Simulation summary

Compound; Symmetry; System; Theory; Remark; Result
amorphous Al₂O₃ with 7.2 OH/nm²; -; "reaction O-H* + Mo(PhEt)2 → O-Mo(PhEt)(PhEt·H)* (Mo(PhEt)2 = bis(ethylbenzene)molybdenum) at a full inhibitor layer of bis(dimethylamino)dimethylsilane (bound by SiMe2(NMe2)2 + H* → SiC4H12N* + C2H7N; 1.8 per nm²), 1.11 nm² cell"; optB88-vdW//r2SCAN+rVV10; "not checked against measurements; a spectator ligand has slipped on or left its metal; one patch of a glass that a learned potential made; the slab has a lower form"; final-state energy with products adsorbed, relative to reactants at infinite separation 0.64 eV
surface reaction N(CH₃)₂(ads) + O(ads) → CH₃NCH₂(ads) + OH(ads) on Mo(110); -; -; rev-vdW-DF2; a lower path, on which other bonds change too, may exist; "transition-state C–H bond length for the bond being broken 1.50 angstrom; H-O bond length in the transition state (forming bond) 1.20 angstrom; rigid-slab imaginary frequency at the first-order saddle point, given as a positive number 1272 cm-1; net Bader charge on the adsorbate in the activated complex -1.53 e; change in forward activation energy on including zero-point energy -0.13 eV"
baddeleyite-type HfO₂; -; N-F pair (Nᵢ–F_O), in its lowest form at each charge; DD-r2SCAN; "the pair may not be bound; not checked against measurements"; "trap level Et − Ev (0/+2) 2.64 eV; pressure coefficient of ε(+2/0) − EV 14 meV/GPa; pressure dependence of the (+2/0) level depth below EC, d(EC − ET)/dP -6 meV/GPa"
InGaZnO₄ (amorphous, quench rate = 270 K/ps); -; O atom (neighbours Zn at 1.87 Å (which has 4 O), Zn at 1.94 Å (4 O), In at 2.03 Å (5 O)), defect-free, quenched sample 3; HSE06 ΔSCF on r2SCAN geometries; "not checked against measurements; a learned potential made the glass"; O 1s BE shift vs. mean O BE of the defect-free film -1.15 eV
asymmetric 51.7° grain boundary (6 -8 5)/(2 0 -1) (Σ25) in L12 Al3Sc; -; -; PBEsol + Landauer transport; the same calculation in r2SCAN missed its lab check on pure metals' clean boundaries; "area-normalized resistance 2.04 fΩ m²; 1 − T̄ for electrons incident from the (6 8̄ 5) grain (T̄ = mean transmission probability) 52.6 %; 1 − T̄ for electrons incident from the (2 0 1̄) grain (T̄ = mean transmission probability) 54.5 %; areal Landauer conductance 0.2631 ×10¹⁵ S/m²"
H adatom on Rh(111) precovered with 11.9 O atoms per nm²; -; 1.01 nm² cell; r2SCAN+rVV10//rev-vdW-DF2; "the same calculation in rev-vdW-DF2 missed its lab check on clean surfaces; the slab's lower magnetic state isn't used"; "formation energy w.r.t. H₂ gas -0.25 eV; change in adsorbate binding energy from the clean surface (positive = weakened, negative = strengthened) 0.39 eV"
Ti(0001) with 3.4×10¹⁴ cm⁻² F adsorbed on the terrace; -; etch step *TiF3 + *F → TiF4(g) (the Ti is an adatom, and takes F from the terrace), 1.19 nm² cell; r2SCAN+rVV10; "not checked against measurements; r2SCAN+rVV10's magnetism here may be an artefact"; "ΔE_rxn (to separated products) 4.24 eV; energy change of the surface reaction up to the adsorbed products, without desorption 0.32 eV; E_des(product) 3.91 eV"
hydroxylated α-cristobalite SiO₂(101) with 4.9 single silanols per nm²; -; reaction O-H* + P(NMe2)3 → O-P(NMe2)2* + HNMe2 (first ligand exchange), 1.63 nm² cell; ωB97M-V//r2SCAN+rVV10 with a CCSD(T) cluster correction; r2SCAN+rVV10 missed its lab check on barriers; "activation energy from the adsorbed state 1.30 eV; transition-state energy relative to the separated reactants 0.37 eV; barrier for the back reaction out of an intermediate 1.46 eV; effective energy barrier including the desorption step (largest climb from any state to any later state) 1.30 eV"
gas-phase dissociation Sn(tBu)(NMe2)⁻ → Sn(NMe2)⁻ + tBu; -; -; ωB97M-V//ωB97X-D3(BJ); not checked against measurements; dissociation energy at 0 K 1.93 eV
Mo_6 cluster on 1L-MoTe₂; -; lowest form found, unreacted with the surface; r2SCAN+rVV10; "this method missed its lab check; rests on an intact structure that is metastable against reacting with the surface"; "E_f/atom, referenced to the bulk metal 2.73 eV; binding energy per atom relative to free atoms (positive = bound) 3.26 eV; fragmentation energy into adsorbed clusters of 4 and 2 atoms 4.65 eV; fragmentation energy into adsorbed clusters of 3 and 3 atoms 5.22 eV"
tetragonal (P42/nmc) Hf0.5Zr0.5O2 with Y on 6.25% of the cation sites and F on 3.12% of the anion sites; -; stress-free, one quasi-random Hf15Zr15Y2O62F2 cell; DFT-HSE06; "the same calculation in r2SCAN+rVV10 missed its lab check; the tetragonal cell is distorted, and is tetragonal only on average"; "direction-averaged clamped-strain static permittivity 37.3; smallest principal component of the clamped static dielectric tensor 20.0; intermediate principal static dielectric constant at constant strain 36.4; largest principal static dielectric constant at fixed strain 55.6"
CH₃C(CH₂)OH(ads) on NiSi(111) with Ni/Si termination; -; -; detailed balance with unit sticking on RPBE//rev-vdW-DF2; the same calculation in rev-vdW-DF2 missed its lab check on binding energies; "log10 k_des(200 °C) in s⁻¹ 12.0; log10 k_des(300 °C) in s⁻¹ 13.1; log10 k_des(400 °C) in s⁻¹ 13.9"
electron-induced heterolytic cleavage HfF(OH)₂ → Hf(OH)₂⁺ + F⁻ in the gas phase; -; -; CCSD(T)//ωB97X-D3(BJ); not checked against measurements; 0 K thermochemical threshold energy 9.95 eV
clean W(110); -; "reaction Mo(NMe2)4 → C8H23MoN4* + H* (by C-H scission; Mo(NMe2)4 = tetrakis(dimethylamido)molybdenum), 1.13 nm² cell, gas at 10 Pa"; transition-state theory on r2SCAN+rVV10; "this method missed its lab check on sticking probabilities; a lower, reacted state exists; other bonds change too; the adsorbed molecule has a nearly broken bond; with estimated vibrations"; "Arrhenius activation energy Ea with the adsorbed state as initial state, T = 250 °C 0.42 eV; log10 of the attempt frequency for reaction from the adsorbed state in s⁻¹ at 250 °C 13.0; log10(k/s⁻¹) from the adsorbed state at 250 °C 9.0"
tetragonal Al₂Cu; #140; Nᵢ diffusion; RPBE on rescaled r2SCAN geometries; not checked against measurements; "migration energy Em along [001] excluding zero-point energy 1.51 eV; ZPE-corrected migration barrier in the [001] direction (ZPE from r2SCAN) 1.47 eV"
hydroxylated monoclinic ZrO2(-111), with 4.5 bridging OH per nm²; -; "reaction O-H* + O-Zr(C5H5)(NMe2)2* → (O)2Zr(C5H5)(NMe2)* + HNMe2 (later ligand exchange; following O-H* + ZrCp(NMe2)3 → O-Zr(C5H5)(NMe2)2* + HNMe2; the grafted Zr is bonded to two O of the surface), 1.33 nm² cell"; transition-state theory on rev-vdW-DF2//r2SCAN+rVV10; "r2SCAN+rVV10 missed its lab check on barriers; a higher saddle may lie on the way; may be largely strain"; "log10 k (k in s⁻¹) at 100 °C 5.3; log10 k (k in s⁻¹) at 200 °C 7.0; log10 k (k in s⁻¹) at 300 °C 8.1; log10 k (k in s⁻¹) at 400 °C 8.8"
Sr-doped rutile TiO₂ with 1 Sr replacing Ti and 2 interstitial H per 16 formula units; -; lowest arrangement found, stress-free, space group P1; HSE06 on r2SCAN+rVV10 geometries; "not checked against measurements; the rutile cell can't hold a distortion that may lower it"; theoretical band-gap energy 3.58 eV
amorphous ternary oxide containing indium and gallium in a mole ratio of 3 to 1; -; "O atom (bonded to 2 In and 1 Ga; to 2 In and 2 Ga without the defect; 3.25 Å from the defect) at an O vacancy holding two H (charge +2; as one H on metal and a hydroxyl; the missing O was bonded to 1 In and 2 Ga; nearest metals Ga at 1.7 Å, Ga at 2.2 Å, In at 2.4 Å, In at 3.2 Å and Ga at 3.4 Å)"; DFT-r2SCAN; "not checked against measurements; a learned potential made the glass; includes a lasting rearrangement of the glass; without the cell's charged background, about 0.2 eV higher per unit of positive charge; with the core hole its sign may differ"; "initial-state ΔBE(O 1s) vs. the O mean in the defect-free film 0.30 eV; O 1s binding energy shift without final-state effects, relative to the same atom in the absence of the defect -0.10 eV"
dissociation of an isolated RuCl₂(NH₂) molecule into RuCl(NH₂) and Cl⁻ upon capture of a free electron; -; -; CCSD(T)//ωB97X-D3(BJ); not checked against measurements; 0 K thermochemical threshold energy -0.46 eV
pair of neutral Ne and Rh atoms in vacuum; -; lowest electronic state found, relative to the separate atoms; scalar-relativistic MP2; not checked against measurements; "pair potential V(r) at r = 1.3 Å 17.96 eV; pair potential V(r) at r = 1.4 Å 11.33 eV; pair potential V(r) at r = 1.5 Å 7.178 eV; pair potential V(r) at r = 2 Å 0.810 eV; pair potential V(r) at r = 2.2 Å 0.540 eV; pair potential V(r) at r = 2.4 Å 0.285 eV"
amorphous In-Ga-Zn oxide (In:Ga:Zn = 10:1:1); -; "O atom (bonded to 3 In; to 4 In without the defect; 1.43 Å from the defect) at interstitial H (charge +1; as a hydroxyl; nearest metals In at 2.5 Å, In at 2.6 Å, In at 2.8 Å, In at 2.9 Å and In at 2.9 Å)"; LAK on r2SCAN geometries; "such values missed their lab check; a learned potential made the glass; the structure isn't a minimum in HSE06; includes a lasting rearrangement of the glass"; C_Q(¹⁷O) -2.05 MHz
hydrolysis of SiH₂(GeH₃)–GeH₃ (a cluster mimicking SiGe) at the Si–Ge bond promoted by HF(aq); -; 3 further explicit waters, etchant at 1 mol/L, direct path with no adduct; LC-ωPBE-D3(BJ)/SMD//B3LYP-D4; this method missed its lab check; "Gibbs free energy of the reactant complex relative to the separated reactants at 25 °C 25.1 kJ/mol; G_rel(TS1) for Si-O formation, Si-Ge scission and H transfer (T = 25 °C, separated reactants = 0) 135.1 kJ/mol; ΔG of the intermediate vs. separated reactants (bond broken, new group bound to the center, 25 °C) 135.8 kJ/mol; ΔG‡ of TS2 (4 H transfers) measured from the separated reactants at 25 °C 129.5 kJ/mol; ΔG of the product complex vs. separated reactants (25 °C) -16.8 kJ/mol"
a shorted capacitor of polar (Pca21) Hf0.5Zr0.5O2 (001) between W(110) electrodes; -; 8 cation planes thick, ordered alloy, bcc W strained to fit the film, abrupt single-domain model, polarization counted from cubic fluorite, polarized from bottom to top, with one O moved from the film's outermost layer into the electrode at the bottom interface, one per 79 Å², neutral cell, planes counted from the interface that the polarization points away from; r2SCAN+rVV10; "not checked against measurements; the moved atom left the layer that it was put in"; "LDOS at EF (cation plane 1) 0.11 per eV per cation; LDOS at EF (cation plane 2) 0.0056 per eV per cation; LDOS at EF (cation plane 3) 0.00031 per eV per cation; LDOS at EF (cation plane 4) 2.8e-05 per eV per cation; LDOS at EF (cation plane 5) 4.6e-05 per eV per cation; LDOS at EF (cation plane 6) 0.00057 per eV per cation"
amorphous In-Ga-Zn oxide (In:Ga:Zn = 1:3:6); -; "Ga atom (neighbours O at 1.84, 1.84, 1.85 and 1.87 Å; nearest metal Zn at 2.95 Å; 2.94 Å from the defect) at interstitial H (charge 0; as H on metal; nearest metals Zn at 1.8 Å, Zn at 1.8 Å, Ga at 2.9 Å, Ga at 2.9 Å and Zn at 3.2 Å)"; DFT-r2SCAN; "a learned potential made the glass; the structure isn't a minimum in HSE06; this form is never the stable one in HSE06"; "s contribution to the local spin moment in the PAW sphere -0.002 electrons; p spin population ρp inside the atom's PAW sphere -0.003 electrons; d component of the site-projected spin magnetisation (PAW sphere) 0.003 electrons"
amorphous phase of In-Ga-Zn-O with 4:1:1 cation stoichiometry; -; "H atom (of a hydroxyl; nearest O at 0.984 and 1.95 Å; its O has In at 2.12 Å (which has 6 O), In at 2.20 Å (6 O), In at 2.38 Å (6 O)) at interstitial H (charge +1; as a hydroxyl; nearest metals In at 2.7 Å, In at 2.7 Å, In at 2.8 Å, In at 3.0 Å and In at 3.1 Å)"; DFT-r2SCAN; "such values missed their lab check, which had only other elements; a learned potential made the glass; the structure isn't a minimum in HSE06; includes a lasting rearrangement of the glass"; "²H NMR quadrupolar coupling parameter C_Q 0.236 MHz; electric field gradient asymmetry parameter 0.03"
hexagonal Re; #194; Hᵢ diffusion; RPBE on rescaled r2SCAN geometries; the same calculation in r2SCAN missed its lab check on activation energies; "migration energy Em along [001] excluding zero-point energy 0.44 eV; ZPE-corrected migration barrier in the [001] direction (ZPE from r2SCAN) 0.52 eV"
SiH2(NHtBu)2 adsorbed on a free sheet of graphene; -; coverage 0.77 per nm², intact; r2SCAN+rVV10; not checked against measurements; adsorption energy (negative if bound) -0.65 eV
(101̄4) surface of CoCl₂; -; reaction Co(Me2amd)* + Cl* → Co vacancy + CoCl(Me2amd)(g) (Me2amd = N,N'-dimethylacetamidinate) at a top Co atom (originally bonded to 5 Cl), 1.49 nm² cell; rev-vdW-DF2//r2SCAN+rVV10; "not checked against measurements; another spin state is close in energy; its electronic state is in doubt"; etch product desorption energy 2.08 eV
splitting of chemisorbed PF₃ into adsorbed PF₂ and a fluorine adatom on Si-terminated NiSi₂(111); -; -; rev-vdW-DF2; this method missed its lab check; "forward barrier Ea,fwd, referenced to the adsorbed reactant 0.73 eV; energy of the activated complex relative to the reactant in the gas phase 0.42 eV"
wurtzite ZnO; P63mc; vacancy of O next to a vacancy of O, net spin 1 μB at charge +1 and 0 μB at charge 0; HSE06 + one-dimensional multiphonon theory; "one charge is never the lowest (negative U); the pair isn't bound at some charges; other routes probably dominate; depends on where the coupling is taken; such values missed their lab check badly, and real capture can be far faster"; "σp (direct multiphonon, 300 K, q = 0) 4.7e-19 cm²; σp (direct multiphonon, 150 K, q = 0) 2.6e-19 cm²; σp (direct multiphonon, 450 K, q = 0) 9.4e-19 cm²; direct multiphonon rate coefficient for hole capture at T = 300 K into the defect with initial charge q = 0 4.2e-12 cm³/s; apparent activation energy Eσ for hole capture at charge 0, from the cross-section near 300 K 0.04 eV"
gaseous IrCp(CO)⁻; -; anion of: carbonyl(cyclopentadienyl)iridium; ωB97M-V//ωB97X-D3(BJ); -; GS spin multiplicity 2
regular C-C bond with added 2 F near the interface of SiO2 on the polar faces of 4H-SiC (model 4); -; 1.1 Å into the 4H-SiC from interface 1, the Si face, (0001), of 4H-SiC against SiO2; HISS; "one site in one model; the defect moves or rebonds away from this site; not checked against measurements"; "Eb relative to 2 free F atoms (positive if bound), at fixed charge q = +2 4.96 eV; Eb relative to 2 free F atoms (positive if bound), at fixed charge q = 0 4.76 eV; binding energy (positive if bound) relative to 2 free F atoms (Fermi level at the VBM of 4H-SiC) 4.96 eV; binding energy (positive if bound) relative to 2 free F atoms (Fermi level at mid-gap of 4H-SiC) 4.76 eV"